DFT results

[r2SCAN] orthorhombic ZnTi₃O [No. 63]: London penetration depth without defects in r2SCAN, with any correction for spin-orbit coupling = 70 nm, coherence length without defects in r2SCAN, with any correction for spin-orbit coupling = 528 nm, product of λ and the phonons' mean square energy in r2SCAN, with any correction for spin-orbit coupling = 357 meV², logarithmic mean energy of the phonons that couple in r2SCAN, with any correction for spin-orbit coupling = 23.9 meV, depairing current density without defects = 4 MA/cm²
[r2SCAN] In2AsSe [P4/mmm]: London penetration depth without defects in r2SCAN, with any correction for spin-orbit coupling = 38 nm, coherence length without defects in r2SCAN, with any correction for spin-orbit coupling = 6922 nm, product of λ and the phonons' mean square energy in r2SCAN, with any correction for spin-orbit coupling = 79 meV², logarithmic mean energy of the phonons that couple in r2SCAN, with any correction for spin-orbit coupling = 13.3 meV